DFT results

PBE0-D3(BJ)//ωB97X-D3(BJ) predicts that the gas-phase dissociative electron attachment e⁻ + NiF → Ni + F⁻ (remark: not checked against measurements) has a thermodynamic threshold (T = 0 K) of 0.93 eV.
CCSD(T)//ωB97X-D3(BJ) gives the gas-phase dissociative electron attachment e⁻ + SiEt2Cl2 → SiEtCl2⁻ + C2H5 (remark: not checked against measurements) a thermodynamic threshold (T = 0 K) of 1.62 eV.
r²SCAN-D4//ωB97X-D3(BJ) predicts that the gas-phase DEA channel FeBr(CO)2 + e⁻ → FeBr(CO)⁻ + CO (remark: not checked against measurements; a ground state's spin is unsure) has a thermodynamic threshold (T = 0 K) of -0.42 eV.
CCSD(T)//ωB97X-D3(BJ) gives the gas-phase dissociative ionization e⁻ + LuMe3 → LuMe2⁺ + CH3 + 2 e⁻ (remark: not checked against measurements) a thermodynamic threshold (T = 0 K) of 8.75 eV.
PBE0-D3(BJ)//ωB97X-D3(BJ) gives the electron-induced heterolytic cleavage GaFI2 → GaFI⁺ + I⁻ in the gas phase (remark: not checked against measurements) a thermodynamic threshold (T = 0 K) of 8.02 eV.
PBE0-D3(BJ)//ωB97X-D3(BJ) gives the gas-phase dissociative ionization e⁻ + SnMe3(NCO) → SnMe3 + NCO⁺ + 2 e⁻ (remark: not checked against measurements) a thermodynamic threshold (T = 0 K) of 15.86 eV.
B2GP-PLYP-D3(BJ)//ωB97X-D3(BJ) gives the gas-phase EI fragmentation pathway AlFBr2 + e⁻ → AlBr2 + F⁺ + 2e⁻ (remark: not checked against measurements) a thermodynamic threshold (T = 0 K) of 23.84 eV.
CCSD(T)//ωB97X-D3(BJ) predicts that the gas-phase dissociative ionization e⁻ + BH2(NH3) → BH2 + NH3⁺ + 2 e⁻ (remark: not checked against measurements) has a thermodynamic threshold (T = 0 K) of 11.42 eV.
CCSD(T)//ωB97X-D3(BJ) gives the electron-induced heterolytic cleavage InCl2(OSiH3) → InCl(OSiH3)⁺ + Cl⁻ in the gas phase (remark: not checked against measurements) a thermodynamic threshold (T = 0 K) of 8.08 eV.
PBE0-D3(BJ)//ωB97X-D3(BJ) predicts that the gas-phase dissociative ionization e⁻ + Hf(NMe2)(OH) → Hf(NMe2) + OH⁺ + 2 e⁻ (remark: not checked against measurements) has a thermodynamic threshold (T = 0 K) of 18.44 eV.
PBE0-D3(BJ)//ωB97X-D3(BJ) predicts that the gas-phase dissociative ionization e⁻ + Ru(cod)(CO)3 → Ru(cod)(CO)2⁺ + CO + 2 e⁻ (cod: 1,5-cyclooctadiene) (remark: not checked against measurements) has a thermodynamic threshold (T = 0 K) of 7.87 eV.
CCSD(T)//ωB97X-D3(BJ) predicts that the electron-induced cleavage of a free W(CO)2(NH3) molecule into neutral W(CO)(NH3), the CO⁺ fragment ion and 2 outgoing electrons (remark: not checked against measurements) has a thermodynamic threshold (T = 0 K) of 16.14 eV.
PBE0-D3(BJ)//ωB97X-D3(BJ) predicts that the gas-phase dissociative ionization e⁻ + InF3(SMe2) → InF2(SMe2) + F⁺ + 2 e⁻ (remark: not checked against measurements) has a thermodynamic threshold (T = 0 K) of 21.98 eV.
B2GP-PLYP-D3(BJ)//ωB97X-D3(BJ) predicts that the gas-phase dissociative electron attachment e⁻ + WF2Cl4 → WFCl4⁻ + F (remark: not checked against measurements) has a thermodynamic threshold (T = 0 K) of 0.89 eV.
ωB97M-V//ωB97X-D3(BJ) gives the gas-phase dissociative ionization e⁻ + In(NMe2) → In⁺ + NMe2 + 2 e⁻ (remark: not checked against measurements) a thermodynamic threshold (T = 0 K) of 8.18 eV.
ωB97M-V//ωB97X-D3(BJ) gives the gas-phase ion-pair formation e⁻ + GeMeF3 → GeF3⁻ + CH3⁺ + e⁻ (remark: not checked against measurements) a thermodynamic threshold (T = 0 K) of 9.58 eV.
CCSD(T)//ωB97X-D3(BJ) gives dissociative ionization of gaseous RhF(CO)3 to RhF(CO)2⁺ + CO + 2e⁻ by electron impact (remark: not checked against measurements) a thermodynamic threshold (T = 0 K) of 10.80 eV.
CCSD(T)//ωB97X-D3(BJ) predicts that the gas-phase dissociative ionization e⁻ + AlMe(OAc) → Al(OAc)⁺ + CH3 + 2 e⁻ (remark: not checked against measurements) has a thermodynamic threshold (T = 0 K) of 9.79 eV.
r²SCAN-D4//ωB97X-D3(BJ) gives the gas-phase ion-pair formation e⁻ + SnMe3(OSiMe3) → SnMe3⁺ + OSiMe3⁻ + e⁻ (remark: not checked against measurements) a thermodynamic threshold (T = 0 K) of 7.73 eV.
ωB97M-V//ωB97X-D3(BJ) gives the gas-phase EI fragmentation pathway MoOF + e⁻ → MoF + O⁺ + 2e⁻ (remark: not checked against measurements) a thermodynamic threshold (T = 0 K) of 20.11 eV.
B2GP-PLYP-D3(BJ)//ωB97X-D3(BJ) gives the gas-phase dissociative electron attachment e⁻ + InMe(hfac) → In(hfac)⁻ + CH3 (hfac: hexafluoroacetylacetonato) (remark: not checked against measurements) a thermodynamic threshold (T = 0 K) of -0.92 eV.
CCSD(T)//ωB97X-D3(BJ) gives the gas-phase dissociative ionization e⁻ + NH2Br → NHBr⁺ + H + 2 e⁻ (remark: not checked against measurements; a ground state's spin is unsure) a thermodynamic threshold (T = 0 K) of 14.16 eV.
CCSD(T)//ωB97X-D3(BJ) gives the gas-phase ion-pair formation e⁻ + Mg(OMe)2 → Mg(OMe)⁺ + OCH3⁻ + e⁻ (remark: not checked against measurements) a thermodynamic threshold (T = 0 K) of 9.95 eV.
PBE0-D3(BJ)//ωB97X-D3(BJ) predicts that the gas-phase dissociative electron attachment e⁻ + SiI(NMe2) → SiI + NMe2⁻ (remark: not checked against measurements) has a thermodynamic threshold (T = 0 K) of 3.37 eV.